Simulation summary

1. Mo (space group Im-3m), hop of a single Nb impurity into an adjacent Mo vacancy, hop length 2.73 Å, hop vector (0.5, 0.5, 0.5) in units of the lattice vectors a, b, c: DFT (r2SCAN) (remark: not checked against measurements) migration barrier 1.21 eV